First-principles data

[PBEsol ΔSCF on r2SCAN+rVV10 geometries] bare Cu(111), P atom (bonded to 3 H, and to Cu of the surface) of intact adsorbed PH3, coverage 1.14 per nm² (remark: its lab check passed, but had no case like this): EB(P 2p3/2) (EF = 0, calibrated to one experimental line) = 130.91 eV
[HSE06 ΔSCF on r2SCAN+rVV10 geometries] InP(100)-(2×2), ending in P dimers with one H each, surface P atom (bonded to H, P and 2 In; 0.4 Å below the surface's top heavy atom; one of 4 alike) (remark: its lab check passed, but had no case like this): EB(P 2p3/2) (E_vac = 0, calibrated to one experimental line) = 134.33 eV, EB(P 2p3/2) − EB(substrate P 2p3/2) = 1.12 eV
[HSE06 ΔSCF on r2SCAN+rVV10 geometries] amorphous Al2O3 with 7.2 OH per nm², P atom (bonded to 3 H, and to Al of the surface) of intact adsorbed PH3, coverage 0.90 per nm² (remark: its lab check passed, but had no case like this; one small patch, and a learned potential made the glass; the surface is metastable, as it has a lower form): P 2p3/2 XPS binding energy referred to the vacuum level of the surface before adsorption and calibrated to a single measured peak = 137.18 eV